Simulation summary

[GGA-PBEsol] perovskite cell of 8 CaTiO3 units with 1 of its calcium atoms replaced by zinc, zero stress, Pm, pseudocubic a ≤ b ≤ c (remark: the same calculation in r2SCAN+rVV10 missed its lab check; the perovskite cell's tilts and polarity may come from its cation order; the cell is polar, so this may be a frozen ferroelectric's response): a-axis soft-mode frequency = 111 cm^-1, soft phonon frequency for polarization along b = 102 cm^-1, wavenumber of the soft transverse optical phonon polarised along c = 146 cm^-1, fraction of the a-axis ionic permittivity due to the soft mode = 0.42, soft-mode fraction of the ionic dielectric constant along b = 0.13, Δε_soft/ε_ion along c = 0.14
[LDA] perovskite BaZrO3 with 1 Ga substituting for Zr and 1 H interstitial per 8 formula units, minimum-energy configuration among those sampled, fully optimized, P1 symmetry, a ≤ b ≤ c in pseudocubic notation (remark: the same calculation in r2SCAN+rVV10 missed its lab check): a-axis soft-mode frequency = 118 cm^-1, soft phonon frequency for polarization along b = 131 cm^-1, wavenumber of the soft transverse optical phonon polarised along c = 108 cm^-1, fraction of the a-axis ionic permittivity due to the soft mode = 0.19, soft-mode fraction of the ionic dielectric constant along b = 0.18, Δε_soft/ε_ion along c = 0.18